Simulation summary

At the DFT (PBE) level, the neutral W vacancy in Rb₂WCl₆ (Fm3̄m, no. 225) (supercell size: 36 atoms, reference: pure elements) shows a formation energy of 2.35 eV.
At the DFT (PBE) level, the neutral Mo vacancy (8-fold site) in NbWMo₂ (Cmm2, no. 35) (supercell size: 36 atoms, reference: pure elements) shows a formation energy of 3.50 eV.
According to DFT (PBEsol), the neutral Hf vacancy (next to 6 C) in Hf₄C₃N (Pm3̄m, no. 221) (supercell size: 32 atoms, reference: pure elements) (remark: doubtful: it includes the strain energy of another functional's geometry) has a formation energy of 8.71 eV.
At the r2SCAN meta-GGA level, the neutral Bi vacancy in KMgBi (P4/nmm, no. 129) (supercell size: 24 atoms, reference: pure elements) shows a formation energy of 3.35 eV.